Simulation summary

According to DFT (r2SCAN), Ti substituting for Si at the (131) twin boundary in C54 TiSi2 (1.37 solute atoms per nm², with a the shortest axis and c the longest) (remark: not checked against measurements) has a lowest segregation energy relative to the same kind of site in bulk TiSi2 (negative if bound) of -0.99 eV.